Computed values

HSE06 on r2SCAN geometries predicts that an O atom (bonded to 3 In and 1 Zn at 1.99 to 2.21 Å) in non-crystalline InGaZnO4 formed by cooling at 3 kelvin per picosecond (defect-free quenched configuration #2) (remark: such values missed their lab check; a learned potential made the glass) has a C_Q (e²qQ/h) of ¹⁷O of -1.88 MHz.

r2SCAN meta-GGA predicts that an O atom (of a hydroxyl; neighbours Ga at 1.86 Å (which has 4 O), Zn at 1.91 Å (4 O); H at 1.005 Å; 1.0 Å from the defect) at interstitial H (charge +1; as a hydroxyl; nearest metals Zn at 2.4 Å, Ga at 2.5 Å, Zn at 2.6 Å, Zn at 2.8 Å and Zn at 2.9 Å) in amorphous phase of In-Ga-Zn-O with 1:3:6 cation stoichiometry (remark: such values missed their lab check; a learned potential made the glass) has a C_Q (e²qQ/h) of ¹⁷O of 5.83 MHz and a η (EFG) of 0.71.

LAK on r2SCAN geometries predicts that an O atom (bonded to 1 In and 2 Ga; 3.59 Å from the defect) at an O vacancy (charge 0; the missing O was bonded to 3 In; nearest metals In at 1.6 Å, In at 2.0 Å, In at 2.2 Å, Ga at 3.0 Å and Zn at 3.2 Å) in amorphous phase of In-Ga-Zn-O with 4:2:3 cation stoichiometry (remark: such values missed their lab check; a learned potential made the glass) has a C_Q (e²qQ/h) of ¹⁷O of 4.99 MHz.